Relaxed structures from a DFT study of these cases:
- an O vacancy with added H near the interface of SiO2 on Si(001)
- an O vacancy near the interface of SiO2 on Si(001)

They can include metastable forms and reference structures, such as a clean host or a free molecule. Learned potentials proposed many of the starting structures, and made any amorphous part.

A periodic cell (H7O85Si166, charge -1), relaxed in r2SCAN:
258
Lattice="12.1738 0 0 0 12.1738 0 -0.3008 0.1299 29.8115" pbc="T T T"
O 5.977 6.071 0.094
Si 9.361 11.256 0.088
O 3.819 1.384 0.202
Si 2.471 8.949 0.392
Si 2.267 0.926 0.534
O 10.425 10.105 0.471
Si 4.483 5.558 0.623
Si 11.732 7.683 0.625
Si 7.12 10.563 0.62
Si 5.298 1.918 0.692
Si 11.915 3.909 0.734
Si 7.463 6.618 0.674
Si 9.565 3.289 0.892
O 9.866 0.323 0.981
Si 2.329 10.979 1.673
Si 3.522 7.339 1.821
Si 6.119 0.074 1.922
Si 7.207 8.588 1.934
Si 10.911 9.438 1.915
Si 1.121 2.43 1.95
Si 8.416 4.965 2.036
Si 12.103 5.872 1.98
Si 4.821 3.736 2.056
Si 9.662 1.392 2.209
Si 4.179 11.55 3.146
Si 5.329 7.999 3.244
Si 0.522 10.409 3.162
Si 2.927 3.131 3.316
Si 1.77 6.633 3.259
Si 9.048 9.085 3.329
Si 7.812 0.678 3.433
Si 11.584 1.769 3.445
Si 6.642 4.275 3.407
Si 10.253 5.547 3.39
Si 1.127 8.538 4.547
Si 3.551 1.208 4.565
Si 5.994 6.166 4.649
Si 4.752 9.79 4.633
Si 10.88 3.665 4.696
Si 2.369 4.906 4.725
Si 8.446 10.95 4.673
Si -0.043 12.098 4.724
Si 7.207 2.47 4.789
Si 9.655 7.334 4.765
Si 1.786 0.592 6.024
Si 5.337 1.816 6.029
Si 11.527 7.954 6.028
Si 2.931 9.138 5.983
Si 6.597 10.349 6.016
Si 9.067 3.057 6.084
Si 0.527 4.286 6.054
Si 4.204 5.511 6.05
Si 7.804 6.72 6.067
Si 10.267 11.54 6.051
Si 9.674 1.21 7.405
Si 1.149 2.433 7.381
Si 4.778 3.654 7.396
Si 8.431 4.886 7.424
Si -0.069 6.114 7.401
Si 3.565 7.333 7.394
Si 7.205 8.542 7.421
Si 10.882 9.739 7.427
Si 2.36 10.948 7.393
Si 5.986 12.171 7.387
Si 7.826 0.607 8.738
Si 11.5 1.83 8.758
Si 2.961 3.049 8.762
Si 6.602 4.25 8.774
Si 10.276 5.497 8.762
Si 1.753 6.696 8.77
Si 5.386 7.921 8.782
Si 9.048 9.121 8.784
Si 0.534 10.37 8.771
Si 4.175 11.548 8.766
Si 3.563 1.214 10.123
Si 7.238 2.423 10.117
Si 10.901 3.663 10.122
Si 2.368 4.862 10.141
Si 5.982 6.075 10.147
Si 9.645 7.28 10.148
Si 1.123 8.524 10.11
Si 4.789 9.744 10.145
Si 8.442 10.973 10.116
Si -0.074 12.198 10.139
Si 1.744 0.62 11.518
Si 5.405 1.819 11.466
Si 9.064 3.054 11.472
Si 0.561 4.237 11.51
Si 4.164 5.476 11.545
Si 7.818 6.65 11.513
Si 11.485 7.896 11.482
Si 2.943 9.113 11.468
Si 6.626 10.364 11.486
Si 10.266 11.581 11.485
Si 9.69 1.256 12.846
Si -0.051 6.064 12.84
Si 7.227 8.519 12.811
Si 10.819 9.72 12.811
Si 2.315 10.918 12.82
Si 1.17 2.43 12.94
Si 4.816 3.616 12.867
Si 8.446 4.819 12.9
Si 3.51 7.328 12.89
Si 6.016 12.197 12.852
Si 4.151 11.532 14.144
Si 7.857 0.699 14.203
Si 10.302 5.516 14.183
Si 5.392 7.95 14.151
Si 9.03 9.072 14.198
Si 0.481 10.261 14.157
Si 11.485 1.822 14.287
Si 3.053 2.998 14.296
Si 6.597 4.207 14.287
Si 1.707 6.681 14.302
Si 6.053 6.171 15.49
Si 9.962 7.389 15.549
Si 4.828 9.761 15.535
Si 8.41 10.992 15.457
Si -0.13 12.048 15.53
Si 3.599 1.095 15.63
Si 10.927 3.714 15.607
Si 2.528 4.88 15.619
Si 1.023 8.51 15.666
Si 7.187 2.378 15.77
Si 8.069 6.63 16.6
Si 1.806 0.075 16.827
Si 2.893 9.341 16.783
Si 6.47 10.916 16.776
Si 8.927 3.584 16.896
Si 0.676 4.327 16.909
Si 10.251 11.275 16.865
Si 5.557 1.037 16.995
Si 4.365 5.571 17
O 8.292 5.077 17.116
O 2.457 10.83 17.308
O 10.523 9.772 17.482
O 0.421 5.766 17.612
Si 11.759 8.672 17.589
H 4.845 4.347 17.713
O 7.873 7.643 17.88
H 9.997 12.235 17.977
O 1.017 3.296 18.132
O 3.138 8.429 18.144
O 1.307 0.711 18.248
O 6.887 10.17 18.196
O 9.324 3.211 18.448
H 0.488 9.42 18.537
Si 4.196 7.299 18.637
Si 11.678 6.584 18.669
Si 7.071 8.677 18.804
O 10.338 5.695 18.947
Si 1.591 2.089 19.024
O 5.587 8.063 19.002
Si 4.613 1.376 19.185
O 3.2 2.216 19.214
Si 9.74 4.324 19.565
O 4.349 12.06 19.822
O 0.366 6.598 20.057
O 3.728 6.726 20.11
O 5.593 2.201 20.187
O 7.899 8.838 20.192
O 0.799 2.029 20.439
O 10.874 3.617 20.456
O 8.465 4.728 20.454
H 2.125 11.065 20.558
O 6.095 5.756 20.768
O 10.554 1.023 21.043
O 7.955 1.474 21.027
Si 3.454 11.428 21.04
Si 11.541 2.32 21.127
H 2.364 8.162 21.059
O 8.786 11.182 21.119
Si 4.725 6.39 21.354
Si 6.537 2.078 21.489
Si 7.296 4.978 21.509
Si 8.133 9.75 21.506
Si 9.118 0.511 21.597
Si 0.512 7.072 21.581
O 4.165 10.118 21.675
O 1.716 8.134 21.77
O 11.295 7.765 22.025
O 6.765 3.56 22.097
O 3.337 0.377 22.208
O 5.087 7.734 22.172
O 6.699 9.91 22.229
O 4.036 5.268 22.289
O 0.748 5.777 22.543
Si 5.239 9.298 22.546
O 5.85 1.137 22.631
O 9.137 9.079 22.567
O 11.757 2.702 22.688
O 7.755 5.897 22.769
O 9.059 0.628 23.217
Si 4.324 1.175 23.198
O 3.862 2.717 23.167
O 9.92 4.586 23.181
Si 10.37 8.29 23.22
Si 3.865 4.273 23.546
Si 10.99 3.56 23.822
Si 8.941 5.688 23.849
Si 1.056 5.398 24.078
O 9.76 7.058 24.091
O 2.434 4.588 24.212
O 11.267 9.201 24.225
O 5.02 9.457 24.157
O 11.307 0.263 24.442
Si 9.864 0.979 24.563
O 4.246 0.486 24.675
O -0.104 4.418 24.663
O 5.025 4.532 24.655
O 10.136 2.561 24.763
O 1.13 6.744 24.96
O 1.7 12.011 24.961
O 4.802 7.077 25.102
O 8.38 5.147 25.258
Si 5.442 8.527 25.418
O 7.068 8.5 25.595
Si 0.221 12.184 25.596
Si 3.092 0.127 25.752
Si 4.935 5.642 25.829
Si 11.173 9.411 25.834
O 9.064 0.46 25.851
O 9.584 9.442 26.114
O -0.254 10.786 26.301
Si 1.119 7.408 26.43
O 2.266 8.55 26.473
O 0.314 1.344 26.554
O 11.868 8.167 26.622
Si 8.064 9.28 26.617
O 2.911 1.417 26.726
Si 7.736 5.102 26.731
O 3.665 5.271 26.735
O 6.264 5.765 26.73
O 3.319 11.03 26.724
O 4.823 8.997 26.846
O 7.449 10.773 26.79
Si 8.285 12.112 27.148
O 7.449 3.58 27.179
Si 3.33 9.498 27.235
Si 1.557 1.948 27.45
O 1.375 6.226 27.531
O 1.744 3.57 27.601
O 7.285 1.058 27.725
O 8.717 5.903 27.747
Si 2.467 5.031 27.781
O 8.15 8.495 28.027
O 9.323 11.733 28.332
Si 7.289 2.53 28.39
Si 8.729 7.172 28.789
O 3.024 9.381 28.825
O 1.272 1.228 28.875
H -0.16 4.275 29.135
O 5.898 2.604 29.233
O 3.151 5.189 29.245
H 6.026 10.474 29.192
O 8.566 2.811 29.334
O 10.263 7.437 29.311
O 0.674 8.455 29.803

A periodic cell (H7O85Si166, charge -1), relaxed in r2SCAN:
258
Lattice="12.1738 0 0 0 12.1738 0 -0.3008 0.1299 29.8115" pbc="T T T"
O 5.969 6.07 0.095
Si 9.361 11.256 0.093
O 3.82 1.383 0.203
Si 2.461 8.947 0.397
Si 2.269 0.924 0.538
O 10.43 10.109 0.476
Si 4.473 5.559 0.622
Si 11.721 7.681 0.626
Si 7.121 10.564 0.624
Si 5.298 1.92 0.695
Si 11.918 3.91 0.737
Si 7.457 6.615 0.67
Si 9.568 3.292 0.895
O 9.865 0.328 0.979
Si 2.33 10.979 1.679
Si 3.521 7.342 1.824
Si 6.123 0.078 1.924
Si 7.21 8.587 1.932
Si 10.912 9.438 1.919
Si 1.125 2.431 1.952
Si 8.418 4.968 2.037
Si 12.104 5.873 1.981
Si 4.819 3.739 2.057
Si 9.666 1.394 2.211
Si 4.183 11.555 3.15
Si 5.333 8.005 3.245
Si 0.525 10.409 3.168
Si 2.929 3.135 3.32
Si 1.77 6.636 3.262
Si 9.049 9.089 3.331
Si 7.815 0.683 3.435
Si 11.589 1.77 3.446
Si 6.644 4.28 3.406
Si 10.255 5.549 3.392
Si 3.558 1.214 4.571
Si 6.002 6.173 4.648
Si 1.135 8.542 4.552
Si 4.763 9.8 4.637
Si 10.889 3.667 4.697
Si 2.374 4.912 4.729
Si 8.453 10.956 4.675
Si -0.036 12.102 4.729
Si 7.213 2.478 4.789
Si 9.663 7.339 4.765
Si 1.793 0.598 6.029
Si 5.346 1.827 6.032
Si 4.213 5.521 6.05
Si 11.534 7.96 6.031
Si 2.943 9.147 5.984
Si 6.609 10.362 6.022
Si 9.077 3.062 6.083
Si 0.534 4.291 6.058
Si 7.813 6.726 6.068
Si 10.274 11.547 6.056
Si 9.684 1.219 7.41
Si 1.16 2.441 7.388
Si 4.79 3.668 7.398
Si 8.446 4.891 7.423
Si -0.06 6.122 7.404
Si 3.582 7.345 7.393
Si 7.221 8.551 7.421
Si 10.893 9.746 7.431
Si 2.374 10.954 7.396
Si 6.004 12.189 7.394
Si 7.843 0.627 8.756
Si 11.509 1.842 8.764
Si 2.976 3.061 8.764
Si 6.621 4.258 8.773
Si 10.284 5.506 8.767
Si 1.768 6.712 8.762
Si 5.408 7.926 8.784
Si 9.059 9.131 8.789
Si 0.545 10.38 8.773
Si 4.194 11.556 8.764
Si 3.588 1.222 10.118
Si 7.254 2.448 10.142
Si 10.914 3.678 10.131
Si 2.385 4.885 10.132
Si 6.013 6.079 10.148
Si 1.137 8.534 10.11
Si 4.81 9.751 10.139
Si 8.457 10.984 10.124
Si -0.057 12.21 10.142
Si 9.656 7.291 10.156
Si 1.769 0.638 11.507
Si 5.426 1.803 11.481
Si 9.082 3.095 11.505
Si 0.576 4.276 11.503
Si 4.196 5.474 11.526
Si 7.838 6.667 11.537
Si 11.495 7.91 11.484
Si 2.966 9.124 11.454
Si 6.643 10.369 11.494
Si 10.28 11.601 11.489
Si 3.55 7.324 12.85
Si 7.231 8.531 12.837
Si 10.864 9.746 12.81
Si 2.338 10.932 12.798
Si 9.704 1.28 12.851
Si 1.211 2.473 12.905
Si 4.827 3.607 12.855
Si -0.007 6.103 12.858
Si 6.044 12.182 12.885
Si 8.477 4.867 12.964
Si 0.538 10.242 14.143
Si 7.901 0.676 14.238
Si 11.523 1.897 14.229
Si 5.379 7.963 14.166
Si 9.04 9.159 14.191
Si 4.16 11.511 14.153
Si 3.073 3.003 14.306
Si 6.594 4.179 14.287
Si 10.376 5.544 14.262
Si 1.767 6.743 14.277
Si -0.075 12.127 15.393
Si 5.935 6.114 15.459
Si 3.609 1.078 15.633
Si 2.508 4.899 15.597
Si 9.723 7.404 15.587
Si 4.749 9.732 15.587
Si 8.477 11.002 15.559
Si 10.944 3.71 15.656
Si 0.887 8.448 15.656
Si 7.18 2.348 15.773
Si 7.857 6.543 16.651
Si 1.78 0.082 16.792
Si 2.726 9.298 16.788
Si 6.46 10.868 16.785
Si 10.447 11.377 16.842
Si 8.909 3.538 16.898
Si 0.695 4.355 16.939
Si 5.558 1.003 17.002
Si 4.29 5.588 17.03
O 8.257 5.023 17.118
O 2.332 10.806 17.303
Si 10.802 8.409 17.444
O 11.21 10.029 17.408
O 0.466 5.814 17.611
H 4.784 4.379 17.757
H 10.151 0.146 17.957
O 7.555 7.438 17.982
O 1.255 0.754 18.186
O 1.053 3.356 18.186
O 2.97 8.41 18.173
O 6.89 10.104 18.19
H 9.563 8.641 18.258
O 9.295 3.16 18.45
Si 11.664 6.591 18.647
Si 4.072 7.329 18.67
O 10.396 5.596 18.943
Si 6.934 8.63 18.86
Si 1.577 2.086 19.022
O 5.395 8.186 19.093
Si 4.607 1.336 19.187
O 3.187 2.163 19.229
Si 9.724 4.269 19.565
O 4.349 12.018 19.825
O 0.353 6.737 20.022
O 3.648 6.685 20.128
O 5.588 2.165 20.184
O 7.786 8.781 20.236
O 0.772 1.984 20.43
O 8.444 4.733 20.421
O 10.817 3.535 20.48
H 2.094 11.088 20.549
O 6.069 5.772 20.744
O 7.955 1.464 21.046
Si 3.43 11.415 21.039
O 10.544 0.944 21.065
Si 11.518 2.252 21.134
H 2.318 8.288 21.142
O 8.721 11.147 21.122
Si 4.686 6.372 21.345
Si 6.53 2.07 21.489
Si 7.273 4.984 21.477
Si 8.059 9.72 21.525
Si 9.091 0.466 21.609
Si 0.474 7.125 21.574
O 4.092 10.084 21.685
O 1.652 8.203 21.828
O 11.234 7.769 22.016
O 6.744 3.565 22.065
O 3.337 0.367 22.203
O 5.033 7.712 22.178
O 4.037 5.228 22.277
O 6.63 9.909 22.252
O 0.727 5.806 22.506
O 5.843 1.147 22.644
O 9.067 9.056 22.589
Si 5.176 9.275 22.557
O 11.742 2.661 22.689
O 7.737 5.891 22.745
O 9.037 0.582 23.23
Si 4.314 1.163 23.204
O 3.827 2.698 23.187
O 9.892 4.563 23.158
Si 10.318 8.281 23.223
Si 3.843 4.258 23.546
Si 10.968 3.543 23.801
Si 8.915 5.667 23.831
Si 1.03 5.411 24.043
O 9.734 7.034 24.09
O 2.408 4.603 24.187
O 11.224 9.193 24.219
O 4.962 9.436 24.168
O 11.292 0.255 24.446
Si 9.847 0.964 24.565
O -0.127 4.422 24.621
O 4.236 0.465 24.675
O 10.113 2.549 24.75
O 5.002 4.513 24.658
O 1.1 6.746 24.942
O 1.685 12.002 24.961
O 4.785 7.058 25.107
O 8.351 5.126 25.239
Si 5.413 8.513 25.424
O 7.04 8.503 25.594
Si 0.207 12.173 25.598
Si 3.078 0.114 25.752
Si 4.919 5.623 25.831
Si 11.147 9.402 25.83
O 9.052 0.457 25.861
O 9.56 9.437 26.117
O 11.903 10.772 26.297
Si 1.095 7.397 26.418
O 2.242 8.54 26.473
O 0.302 1.33 26.562
O 11.844 8.155 26.614
Si 8.039 9.277 26.619
O 2.9 1.407 26.722
Si 7.726 5.091 26.721
O 3.65 5.252 26.738
O 6.25 5.746 26.73
O 3.3 11.018 26.725
O 7.431 10.771 26.798
O 4.799 8.979 26.855
O 7.452 3.571 27.179
Si 3.306 9.486 27.237
Si 8.275 12.107 27.157
Si 1.548 1.936 27.452
O 1.355 6.211 27.514
O 1.732 3.558 27.608
O 7.28 1.053 27.742
O 8.71 5.904 27.727
Si 2.45 5.023 27.781
O 8.129 8.488 28.027
O 9.318 11.723 28.334
Si 7.289 2.53 28.396
Si 8.718 7.165 28.781
O 3.006 9.376 28.827
O 1.271 1.215 28.88
H -0.159 4.276 29.138
O 5.897 2.611 29.237
O 3.133 5.197 29.246
H 6.026 10.477 29.197
O 8.566 2.814 29.338
O 10.251 7.436 29.311
O 0.664 8.453 29.806

A periodic cell (H7O85Si166, charge +3), relaxed in r2SCAN:
258
Lattice="12.1738 0 0 0 12.1738 0 -0.3008 0.1299 29.8115" pbc="T T T"
O 0.976 8.311 0.01
O 5.983 6.059 0.096
Si 9.381 11.231 0.107
O 3.819 1.389 0.223
Si 2.47 8.941 0.379
Si 2.267 0.929 0.516
O 10.421 10.05 0.477
Si 4.494 5.543 0.608
Si 7.476 6.616 0.64
Si 11.735 7.655 0.616
Si 7.127 10.565 0.613
Si 5.304 1.921 0.679
Si 11.91 3.907 0.712
Si 9.559 3.27 0.874
O 9.916 0.27 1.028
Si 2.333 10.98 1.693
Si 3.533 7.333 1.829
Si 6.125 0.072 1.922
Si 7.212 8.584 1.92
Si 10.911 9.415 1.926
Si 1.116 2.441 1.951
Si 8.423 4.96 2.019
Si 12.112 5.854 2.002
Si 4.83 3.735 2.073
Si 9.673 1.38 2.207
Si 4.187 11.556 3.14
Si 5.34 8.003 3.232
Si 0.525 10.402 3.155
Si 2.929 3.133 3.307
Si 1.777 6.636 3.253
Si 9.044 9.077 3.325
Si 7.814 0.681 3.426
Si 11.585 1.782 3.447
Si 6.654 4.281 3.402
Si 10.248 5.544 3.384
Si 3.561 1.214 4.574
Si 1.138 8.547 4.558
Si 4.764 9.797 4.634
Si 10.883 3.672 4.707
Si 2.366 4.907 4.733
Si 5.997 6.17 4.651
Si 8.455 10.954 4.673
Si -0.039 12.104 4.722
Si 7.218 2.472 4.789
Si 9.655 7.333 4.766
Si 1.788 0.603 6.02
Si 5.343 1.838 6.027
Si 4.204 5.524 6.043
Si 11.526 7.966 6.019
Si 2.943 9.157 5.979
Si 6.606 10.367 6.009
Si 10.272 11.553 6.045
Si 9.067 3.071 6.085
Si 0.522 4.308 6.055
Si 7.804 6.732 6.063
Si 9.678 1.225 7.409
Si 1.149 2.451 7.38
Si 4.781 3.674 7.398
Si 8.432 4.901 7.425
Si -0.073 6.138 7.407
Si 3.571 7.352 7.391
Si 7.21 8.558 7.418
Si 10.888 9.753 7.425
Si 2.369 10.965 7.396
Si 5.996 12.193 7.388
Si 7.831 0.635 8.74
Si 11.497 1.862 8.753
Si 2.959 3.079 8.752
Si 6.604 4.279 8.769
Si 10.267 5.526 8.76
Si 1.753 6.729 8.757
Si 5.395 7.943 8.776
Si 9.05 9.143 8.774
Si 0.536 10.393 8.765
Si 4.183 11.575 8.76
Si -0.07 0.052 10.127
Si 3.571 1.246 10.106
Si 7.24 2.46 10.117
Si 10.9 3.7 10.121
Si 2.373 4.905 10.125
Si 5.994 6.104 10.146
Si 1.127 8.55 10.108
Si 4.794 9.764 10.137
Si 8.439 10.99 10.108
Si 9.634 7.309 10.151
Si 1.748 0.663 11.488
Si 5.406 1.847 11.451
Si 9.061 3.112 11.471
Si 0.567 4.287 11.489
Si 4.171 5.512 11.524
Si 7.811 6.7 11.533
Si 11.478 7.928 11.469
Si 2.948 9.142 11.46
Si 6.626 10.394 11.483
Si 10.257 11.627 11.459
Si 9.665 1.296 12.818
Si 4.82 3.652 12.829
Si -0.022 6.116 12.835
Si 7.186 8.559 12.844
Si 10.827 9.766 12.777
Si 2.337 10.967 12.785
Si 6.012 12.225 12.838
Si 1.181 2.484 12.898
Si 8.44 4.875 12.925
Si 3.55 7.362 12.88
Si 0.494 10.316 14.091
Si 4.154 11.562 14.132
Si 7.834 0.758 14.187
Si 11.48 1.877 14.203
Si 10.351 5.529 14.191
Si 5.361 8.014 14.231
Si 9.013 9.195 14.165
Si 3.068 3.015 14.255
Si 6.568 4.249 14.279
Si 1.742 6.745 14.284
Si -0.111 12.127 15.418
Si 6.003 6.18 15.516
Si 9.8 7.416 15.491
Si 8.349 11.06 15.471
Si 3.61 1.126 15.595
Si 10.873 3.679 15.611
Si 2.612 4.911 15.574
Si 1.03 8.591 15.612
Si 4.736 9.837 15.617
Si 7.122 2.421 15.747
Si 0.669 4.428 16.704
Si 7.984 6.605 16.673
Si 10.249 11.494 16.739
Si 1.756 0.247 16.774
Si 6.419 10.97 16.832
Si 8.851 3.555 16.918
Si 2.768 9.495 16.909
Si 5.507 1.106 17.029
Si 4.329 5.635 17.061
Si 11.381 8.185 17.103
O 8.352 5.092 17.206
O 2.233 10.979 17.425
O 0.368 5.882 17.475
O 10.694 9.972 17.501
H 4.781 4.42 17.803
H 10.038 0.207 17.913
O 7.836 7.673 17.895
O 1.177 1.25 17.953
O 3.038 8.533 18.228
O 6.895 10.204 18.218
O 9.149 3.007 18.436
O 0.84 3.809 18.518
H 10.558 9.971 18.459
Si 4.109 7.383 18.677
Si 7.018 8.702 18.828
O 10.599 5.146 19.009
Si 0.003 5.34 18.966
O 5.52 8.123 18.965
Si 1.522 2.317 19.103
Si 4.527 1.452 19.216
O 3.132 2.385 19.243
Si 9.613 4.003 19.635
O 4.161 12.132 19.764
O 3.705 6.732 20.13
O 5.593 2.164 20.2
O 0.632 6.098 20.182
O 7.84 8.792 20.207
O 8.392 4.71 20.37
O 0.727 1.984 20.455
O 10.6 3.231 20.613
H 2.117 10.949 20.66
O 6.053 5.729 20.805
O 8.003 1.431 21.048
H 2.454 7.858 21.074
O 8.695 11.1 21.13
Si 3.441 11.415 21.066
O 10.609 0.729 21.206
Si 11.494 2.084 21.276
Si 4.688 6.363 21.402
Si 6.561 2.018 21.499
Si 7.274 4.938 21.509
Si 8.14 9.641 21.556
O 4.311 10.174 21.636
Si 9.08 0.387 21.677
Si 0.597 6.83 21.658
O 1.721 7.976 21.69
O 11.353 7.524 21.968
O 6.782 3.508 22.087
O 3.328 0.371 22.217
O 5.018 7.723 22.188
O 3.972 5.252 22.327
O 6.773 9.739 22.387
O 9.281 8.972 22.451
O 5.869 1.055 22.61
Si 5.243 9.271 22.596
O 0.813 5.59 22.661
O 7.808 5.835 22.742
O 11.792 2.585 22.774
O 3.942 2.693 23.138
Si 4.349 1.137 23.207
O 9.984 4.521 23.19
Si 10.46 8.156 23.164
O 8.976 0.52 23.283
Si 3.887 4.228 23.587
Si 8.978 5.615 23.842
Si 10.998 3.471 23.887
O 9.796 6.985 24.07
Si 1.091 5.249 24.213
O 11.359 9.071 24.159
O 4.95 9.437 24.187
O 2.469 4.441 24.321
O 11.276 0.217 24.439
Si 9.825 0.908 24.6
O 4.26 0.455 24.676
O 5.064 4.519 24.663
O 10.073 2.495 24.772
O -0.092 4.284 24.767
O 1.7 12.003 24.922
O 1.161 6.63 25.025
O 4.802 7.05 25.129
O 8.398 5.093 25.246
Si 5.427 8.508 25.438
O 7.055 8.486 25.565
Si 0.221 12.137 25.569
Si 3.084 12.273 25.736
Si 11.198 9.34 25.765
O 9.056 0.418 25.904
Si 4.958 5.617 25.853
O 9.596 9.41 25.989
O -0.226 10.712 26.237
O 0.308 1.288 26.547
Si 1.12 7.357 26.467
O 2.258 8.508 26.494
O 11.858 8.106 26.606
Si 8.097 9.239 26.56
O 2.907 1.388 26.713
Si 7.757 5.04 26.721
O 6.297 5.731 26.74
O 3.292 11 26.707
O 3.69 5.238 26.765
O 7.471 10.713 26.818
O 4.819 8.977 26.87
O 7.458 3.515 27.154
Si 3.319 9.476 27.23
Si 8.277 12.062 27.189
Si 1.549 1.917 27.426
O 1.742 3.539 27.598
O 1.389 6.197 27.589
O 7.263 0.995 27.774
Si 2.478 4.991 27.792
O 8.748 5.816 27.754
O 8.231 8.432 27.956
Si 7.285 2.49 28.379
O 9.338 11.71 28.361
Si 8.758 7.118 28.748
O 3.017 9.384 28.83
O 1.271 1.214 28.87
H -0.14 4.28 29.124
O 5.895 2.607 29.229
H 6.036 10.474 29.186
O 8.558 2.778 29.334
O 3.157 5.137 29.269
O 10.281 7.379 29.317
